DFT results

A Cl atom (in Cl3Ta; bonded to Ta; accepting an H bond from O; Cl-Ta 2.33 Å; one of 2 alike) of the adsorbed product of the step O-H* + O-TaCl4* → (O)2TaCl3* + HCl (earlier: TaCl5 binds at O-H and loses Cl as HCl) on amorphous SiO2 with 4.1 OH per nm² (coverage 0.69 per nm²) was studied in r2SCAN on r2SCAN+rVV10 geometries (remark: one small patch, and a learned potential made the glass; the surface is metastable, as it has a lower form; the product may have lower forms), where its ground-state q_Bader(Cl) equals -0.56 e, its Cl Bader charge (core-hole state, incl. hole charge) equals 0.10 e, its number of electrons gained by the adsorbate on core-hole formation from Bader analysis, which overestimates the charge transfer equals 0.21 and its initial-state ΔBE(Cl 2p3/2) range across like atoms (max − min) equals 0.30 eV.
Within r2SCAN on r2SCAN+rVV10 geometries, a Cl atom (bonded to Si; Cl-Si 2.08 Å) of intact adsorbed SiMeCl3 on a-Al2O3 (7.2 OH/nm²) (at a coverage of 0.90/nm²) (remark: one small patch, and a learned potential made the glass; the surface is metastable, as it has a lower form; at best metastable, as a reacted form is lower; a bond of the surface opens) is found to have a ground-state q_Bader(Cl) of -0.76 e, a Cl Bader charge (core-hole state, incl. hole charge) of -0.01 e and a number of electrons gained by the adsorbate on core-hole formation from Bader analysis, which overestimates the charge transfer of 0.09.
Within r2SCAN on r2SCAN+rVV10 geometries, a Cl atom (in C3H7Cl2Si; bonded to Si, and to Hf of the surface) of reacted Si(nPr)Cl3 (split into C3H7Cl2Si (on Hf and O) and Cl (on Hf)) on (-111)-oriented monoclinic HfO2 after surface hydroxylation (2.3 × 10¹⁴ terminal and 2.3 × 10¹⁴ bridging OH groups/cm²) (at a coverage of 0.76/nm²) (remark: other products may be lower) is found to have a ground-state q_Bader(Cl) of -0.76 e, a Cl Bader charge (core-hole state, incl. hole charge) of -0.02 e and a number of electrons gained by the adsorbate on core-hole formation from Bader analysis, which overestimates the charge transfer of 0.16.